DFT results

We ran HSE06 on a Zn substitutional on Ge (Zn_Ge) in hexagonal Rh6LaGe3As in #187 (1/9 substitution) (remark: doubtful) and found that its substitution energy is 1.17 eV.
We ran LDA on monoclinic Co2WMnTi8 in #12 and found that its volume is 13.8 Å^3/atom.
When trigonal AlGa2As3 in #157 is calculated with PET-MAD-S 1.6 (machine-learned potential), the G_VRH is 40.02 GPa, the aggregate Young's modulus Y (VRH) is 100.0 GPa, the single-crystal elastic constant C11 is 125.6 GPa, the single-crystal elastic constant C12 is 44.01 GPa, the single-crystal elastic constant C13 is 28.52 GPa and the single-crystal elastic constant C33 is 145.7 GPa.
We ran TM on HfPt6Al in P4/mmm and found that its volume is 15.2 Å^3/atom.
When a neutral S-site vacancy (V_S) (site 2 of 4) in monoclinic HgCd4S4Se in #8 (periodic cell with 30 atoms) is calculated with M08-HX, the calculated max. energy gap near EF is 3.402 eV and the calculated electronic gap between occupied and empty levels is 3.402 eV.
When a Zn substitutional on Al (Zn_Al) in cubic AlNi7 in #225 (1/4 substitution) is calculated with LDA (remark: doubtful: it includes the strain energy of another functional's geometry), the substitution energy is 1.16 eV.
We ran HSE12s on the (010) surface of orthorhombic Hg2MgSSe2 in #36 (3.6 Å thick) and found that its calculated lowest direct band-gap energy E_dir is 2.420 eV.
When monoclinic In2ScCu3O6 in #12 is calculated with AM05, the volume is 13.6 Å^3/atom.
We ran BLYP on MoRu2Ni2 in I4mm and found that its density of electronic states g(E) within roughly 0.4 eV on either side of the Fermi level is 1.249 states/eV per atom.
When the (110) surface of tetragonal NiPd5 in #123 (7.7 Å thick) is calculated with r²SCAN, the mean nearest-neighbour distance is 2.631 Å, the extent of the slab's atomic coordinates along the surface normal is 5.824 Å and the closest atom–atom distance is 2.490 Å.
When the (010) surface of orthorhombic Zn3Cd2S4Se in #44 (7.9 Å thick) is calculated with r²SCAN, the specific surface energy is 0.46 J/m2.
We ran PET-OMat-S (machine-learned potential) on orthorhombic Ni3Fe2Hf in #44 and found that its G_VRH is 70.93 GPa, its aggregate Young's modulus Y (VRH) is 184.9 GPa, its highest phonon frequency at q = 0 for the cell used in the calculation is 376.8 cm^-1, its E_mix (ref. HfFe5 and HfNi5, both F-43m) is 51.30 meV/atom, its polycrystalline Poisson's ratio ν (Hill average) is 0.304 and its polycrystalline longitudinal elastic wave velocity vl is 4.994 km/s.